| Compound | Symmetry | Functional | E_f [eV atom⁻¹] |
|---|---|---|---|
| SnCdCuAgSe4 | I-4 | r²SCAN | -0.43 |
| orthorhombic GaLuO3 | - | r²SCANh | -3.00 |
| Zn2Ge3O8 | P4332 | r²SCAN0 | -1.83 |
| MnPtSeO6 | P-31c | r²SCAN+U | -1.07 |
| Ta2CdN3 | P63/mcm | r²SCAN | -0.69 |
| Sc2SiTe | R-3m | r²SCAN | -1.07 |
| ZrHf2Si2 | Cmmm | r²SCAN | -0.88 |
| BeAg2GeS4 | I-4 | r²SCAN | -0.53 |
| TiZr2N | P63/mmc | r²SCAN | -0.92 |
| In2Y4N | I4/mmm | r²SCAN | -0.93 |
| PtK2S2 | Immm | r²SCAN+rVV10 | -1.12 |
| lanthanum fluoride selenide (LaSeF) | P63/mmc | r²SCAN | -3.35 |